| Compound | System | Theory | Highest Hirshfeld spin population on one methyl ligand | Hirshfeld spin population on the hexafluoroacetylacetonato ligand |
|---|---|---|---|---|
| gaseous BMe2(hfac)⁺ | doublet, cation of: (hexafluoroacetylacetonato)dimethylborane | ωB97X-D3(BJ) | 0.38 | 0.16 |